BaNi2Si in Pmmn by SevenNet-l3i5 (machine-learned potential) => G_Hill 22.75 GPa, Young's modulus (Voigt–Reuss–Hill average) 60.62 GPa, Poisson's ratio from the Hill-averaged bulk and shear moduli 0.332, aggregate compressional wave velocity VP 3.938 km/s, polycrystalline transverse sound velocity 1.974 km/s, Debye temperature (elastic) 242.4 K